Simulation summary

[r2SCAN] Mg3Ag6Ga (space group P4mm, #99): elastic shear modulus = 22 GPa, Young modulus = 60 GPa
[r2SCAN+rVV10] Hg3BeSe4 (space group I-42m): elastic shear modulus = 19 GPa, Young modulus = 51 GPa
[r2SCAN+rVV10] Zn2SeS (space group P-4m2, #115): elastic shear modulus = 32 GPa, Young modulus = 85 GPa
[PBEsol] YRhO3 (space group Pnma, #62): elastic shear modulus = 74 GPa, Young modulus = 198 GPa
[r2SCAN+U] MgMnTe2 (space group P-4m2): elastic shear modulus = 13 GPa, Young modulus = 36 GPa
[r2SCAN] Th2ScGa2 (space group P4/mbm, #127): elastic shear modulus = 47 GPa, Young modulus = 118 GPa
[r2SCAN+rVV10] Pr4UN5 (space group I4/m): elastic shear modulus = 92 GPa, Young modulus = 228 GPa
[r2SCAN+rVV10] Zn2Sn2As3P (space group C2, #5): elastic shear modulus = 37 GPa, Young modulus = 95 GPa
[r2SCAN] Fe3Al2Ge (space group P63/mmc, #194): elastic shear modulus = 76 GPa, Young modulus = 193 GPa
[r2SCAN] cristobalite silica (space group P41212, #92): elastic shear modulus = 43 GPa, Young modulus = 65 GPa [experiment: shear modulus 39.1 GPa (α-cristobalite, 298 K, Voigt-Reuss-Hill average), Young's modulus 65 GPa (low cristobalite, 296 K)]
[r2SCAN] Au2TeS (space group Cm, #8): elastic shear modulus = 10 GPa, Young modulus = 26 GPa
[r2SCAN] β-gallium oxyhydroxide: elastic shear modulus = 101 GPa, Young modulus = 249 GPa
[r2SCAN] Zr4ZnGa3 (space group Pmm2, #25): elastic shear modulus = 69 GPa, Young modulus = 174 GPa
[r2SCAN+rVV10] YZr4N6 (space group Cmcm, #63): elastic shear modulus = 130 GPa, Young modulus = 326 GPa
[r2SCAN] Cu2Al2TeS3 (space group C2, #5): elastic shear modulus = 35 GPa, Young modulus = 90 GPa
[r2SCAN] half-Heusler NbRuSb (space group F-43m, #216): elastic shear modulus = 73 GPa, Young modulus = 194 GPa
[r2SCAN+U] Sr3TiVO7 (space group I4mm): elastic shear modulus = 86 GPa, Young modulus = 216 GPa
[r2SCAN] Ti6InBi (space group Pm-3): elastic shear modulus = 61 GPa, Young modulus = 154 GPa
[r2SCAN] Heusler ScAu2In: elastic shear modulus = 27 GPa, Young modulus = 75 GPa
[r2SCAN+rVV10] iridium oxide (IrO2) (space group Pa-3, #205): elastic shear modulus = 161 GPa, Young modulus = 415 GPa
[r2SCAN] MgPdTe (space group F-43m, #216): elastic shear modulus = 24 GPa, Young modulus = 66 GPa
[r2SCAN] Zr5Pb3 (space group P63/mcm, #193): elastic shear modulus = 46 GPa, Young modulus = 120 GPa
[r2SCAN] NaTaN2 (space group I-42d, #122): elastic shear modulus = 38 GPa, Young modulus = 97 GPa
[r2SCAN] Al2SbP (space group I-42d, #122): elastic shear modulus = 41 GPa, Young modulus = 103 GPa